Calculated properties

Cu<sub>2</sub>MnBr<sub>6</sub>, isolated sheet, lattice fixed to that of Cu<sub>2</sub>ReBr<sub>6</sub>
functional: PBE
net moment: 0.33 μB per atom

In<sub>4</sub>PAs<sub>3</sub> (Pmm2), (001) biaxial strain, ε = +1.2%
functional: vdW-DF-cx
volume: 28.7 Å³ per atom

YScO<sub>3</sub> (R-3)
functional: LDA
volume: 12.4 Å³ per atom

Al4P3As (R3m), +0.5% uniaxial strain along [11-20]
functional: WC
hole mass (harmonic mean over directions): 0.393 m_e

cubic BaTiO<sub>3</sub>, [110] axis strained by -3.6%, remaining dimensions unchanged
functional: r²SCAN
remark: doubtful
hole mass (harmonic mean over directions): 0.597 m_e

delta′-NbN (P63/mmc)
functional: PBEsol
remark: doubtful: it includes the strain energy of another functional's geometry
energy relative to the rocksalt structure: -153.6 meV/atom

Cs<sub>2</sub>CdHgH<sub>6</sub> (Fm-3m)
functional: PET-MAD-S 1.6 (machine-learned potential)
lowest optical phonon at the zone centre (negative if imaginary): -837.2 cm⁻¹

Sn<sub>2</sub>GeSi<sub>2</sub> (Imm2), under uniaxial strain of +1.2% in the [100] direction
functional: LDA
volume: 25.0 Å³ per atom